DFT results

Formula & Case & Theory & Remark & Work function of the bare surface [eV] \\
\hline
clean RuO$_2$(110) & ordered monolayer of the phosphonic acid C4H11O3P (R-PO(OH)2 → RPO3H* + H*, R = butyl, H* on a surface anion), 5.1 molecules per nm², 2 per cell & optB88-vdW on rev-vdW-DF2 geometries & not checked against measurements; r2SCAN+rVV10's magnetism here may be an artefact; noisy by about 0.05 eV & 5.75 \\
bare Al(111) surface & ordered monolayer of the thiol C10H5F17S (R-SH → RS* + ½ H2, R = 1H,1H,2H,2H-perfluorodecyl), 2.42 molecules per nm², 1 per cell & rev-vdW-DF2 & not checked against measurements & 4.27 \\
bare Ir(111) surface & ordered monolayer of the amine C12H27N (R-NH2 → RNH2*, R = dodecyl), 3.93 molecules per nm², 1 per cell & r2SCAN+rVV10 on rev-vdW-DF2 geometries & not checked against measurements & 5.63 \\
bare Au(111) surface & ordered monolayer of the amine C18H39N (R-NH2 → RNH2*, R = octadecyl), 3.92 molecules per nm², 2 per cell & r2SCAN+rVV10 on rev-vdW-DF2 geometries & not checked against measurements; without the herringbone reconstruction & 5.30 \\